* sublimation 1/2 Fe2(hmds)2(NHtBu)2(s) → FeC10H28N2Si2(g), molecular crystal, space group P21/c, 2 formula units per primitive cell, an ordered model of a disordered crystal: rev-vdW-DF2 (remark: this method missed its lab check on differences between like compounds; the crystal's bond lengths may be wrong, to judge by measurements; this functional's sublimation energies depend on the pseudopotentials) static sublimation energy without vibrational contributions 199.6 kJ mol⁻¹, approximate solid-to-gas enthalpy change at 298 K (static energy change − 2RT) 194.7 kJ mol⁻¹
* sublimation Mg2(C8H17N2)4(s) → Mg2(C8H17N2)4(g) (C8H17N2 has SMILES CC[N-]C(C)=NC(C)(C)C), molecular crystal, space group P21/c, 4 formula units per primitive cell, an ordered model of a disordered crystal: PBE0-D4//rev-vdW-DF2 (remark: the same calculation in rev-vdW-DF2 missed its lab check on differences between like compounds) static sublimation energy without vibrational contributions 133.5 kJ mol⁻¹, approximate solid-to-gas enthalpy change at 298 K (static energy change − 2RT) 128.6 kJ mol⁻¹, D4 London dispersion contribution to the sublimation energy (no vibrations) 174.6 kJ mol⁻¹
* sublimation Cu3(C4H2F3N2)3(s) → Cu3(C4H2F3N2)3(g) (C4H2F3N2 has SMILES FC(F)(F)c1cc[n-]n1), molecular crystal, space group P21/c, 8 formula units per primitive cell: rev-vdW-DF2 (remark: this method missed its lab check on differences between like compounds; this functional's sublimation energies depend on the pseudopotentials) static sublimation energy without vibrational contributions 157.8 kJ mol⁻¹, approximate solid-to-gas enthalpy change at 298 K (static energy change − 2RT) 152.9 kJ mol⁻¹, E_coh (relative to isolated molecules at the in-crystal geometry) 164.2 kJ mol⁻¹, energy change on relaxing an isolated molecule from its crystal geometry -6.4 kJ mol⁻¹
* solid Fe(C6H8P)(C5H5) (C6H8P has SMILES PCc1cc[cH-]c1), molecular crystal, space group P21/c, 4 formula units per primitive cell: r2SCAN+rVV10//rev-vdW-DF2 (remark: the same calculation in rev-vdW-DF2 missed its lab check on differences between like compounds) static sublimation energy without vibrational contributions 98.4 kJ mol⁻¹, latent heat of sublimation at 298 K 93.6 kJ mol⁻¹